First-principles data

WSiC2 [P3m1, trigonal], Sc_{W} center (site 1 of 3), 16.7% Sc; r²SCAN; density of states within about 0.4 eV of the Fermi level: 0.348 states/eV per atom
TiPd2Te4Se2 [P3m1]; PBE+D3(BJ); density of states within about 0.4 eV of the Fermi level: 0.497 states/eV per atom
ordered Zr0.6Ti0.4C [C2/m, monoclinic], v_{C}^0 center (site 1 of 3), 30-atom cell; PBE; density of states within about 0.4 eV of the Fermi level: 0.223 states/eV per atom
yttrium aluminum tin silicide Y2Al3SnSi [Cm, monoclinic], As_{Sn} center, 1 in 4; PBEsol; density of states within about 0.4 eV of the Fermi level: 0.288 states/eV per atom
hexagonal tungsten monocarbide, O_{C} center, 1 in 18; PBEsol; density of states within about 0.4 eV of the Fermi level: 0.108 states/eV per atom
vanadium(IV) oxide(R), Bi_{V} center, 25% Bi; PBE; density of states within about 0.4 eV of the Fermi level: 0.411 states/eV per atom; spin polarisation near the Fermi level: 80.00 %; net spin moment of the cell: 2.008 μB; largest spin moment on one atom: 0.742 μB
Ge2Si7C [Cm, monoclinic], Ge_{Si}^0 center (site 5 of 7), 30-atom cell; GFN1-xTB (tight binding); density of states within about 0.4 eV of the Fermi level: 0.152 states/eV per atom
TaWSSe3 [P3m1, trigonal], Nb_{W} center, 25% Nb; r2SCAN+rVV10; density of states within about 0.4 eV of the Fermi level: 0.435 states/eV per atom
Zr2CN [R-3m, rhombohedral], B_{C} center, 14.3% B; optB88-vdW; density of states within about 0.4 eV of the Fermi level: 0.257 states/eV per atom
ordered W0.25Mo0.75N [P-6m2, hexagonal]; PBE; density of states within about 0.4 eV of the Fermi level: 0.409 states/eV per atom
Sn3Ge8C [Pm], neutral H interstitial, 24-atom cell; r²SCAN; density of states within about 0.4 eV of the Fermi level: 0.151 states/eV per atom
β-Ti3Au [Pm-3n, cubic], In_{Au} center, 1 in 8; MS2; density of states within about 0.4 eV of the Fermi level: 1.037 states/eV per atom
SnGe9 [R3m], Ga substituting for Sn, 1 in 4; GFN1-xTB (tight binding); density of states within about 0.4 eV of the Fermi level: 0.109 states/eV per atom
GaB2As3 [P3m1], Si substituting for Ga (site 2 of 2), 16.7% Si; PBEsol; density of states within about 0.4 eV of the Fermi level: 0.219 states/eV per atom
Hf2CSn MAX phase, S_{C} center, 1 in 8; r²SCAN (remark: doubtful); density of states within about 0.4 eV of the Fermi level: 0.305 states/eV per atom
NbWTe4 [P-6m2]; LDA; density of states within about 0.4 eV of the Fermi level: 0.475 states/eV per atom
1T-titanium disulphide [P-3m1, trigonal], v_{Ti}^0 center, under +1.5% of biaxial strain in the (0001) plane, 27-atom cell; PBE+D3(BJ) (remark: doubtful: the cell, or its vacuum, may be too small for this result); density of states within about 0.4 eV of the Fermi level: 0.278 states/eV per atom
hafnium zirconium titanium nitride HfZrTi2N2 [Cmmm, orthorhombic], Ti_{i}^0 center, 24-atom cell; r²SCAN; density of states within about 0.4 eV of the Fermi level: 0.539 states/eV per atom
hafnium zirconium titanium nitride Hf2ZrTiN4 [C2/m, monoclinic], v_{Zr}^0 center, 32-atom cell; PBEsol (remark: doubtful: it relaxed to a cell whose proportions differ from the given one's by over 8%); density of states within about 0.4 eV of the Fermi level: 0.297 states/eV per atom
Ti2ZrTaGe4Si4 [C222, orthorhombic]; PBEsol; density of states within about 0.4 eV of the Fermi level: 0.283 states/eV per atom; energy of mixing from TiTaGe2Si2 and TiZrGe2Si2 in the F222 structure: -5.029 meV/atom
GeBiTe2 [R-3m], neutral Bi vacancy, 28-atom cell; PBEsol (remark: doubtful); density of states within about 0.4 eV of the Fermi level: 0.374 states/eV per atom
PdNb2O3S3 [Cm, monoclinic], v_{O}^0 center (site 2 of 3), 27-atom cell; TPSS; density of states within about 0.4 eV of the Fermi level: 0.154 states/eV per atom
Heusler Ni2ZnGe; LDA; density of states within about 0.4 eV of the Fermi level: 0.516 states/eV per atom
molybdenum iridium oxide Mo3IrO8 [R-3, rhombohedral], v_{Mo}^0 center, 24-atom cell; r²SCAN; density of states within about 0.4 eV of the Fermi level: 0.290 states/eV per atom; spin polarisation near the Fermi level: 62.71 %; net spin moment of the cell: 3.967 μB; largest spin moment on one atom: 0.922 μB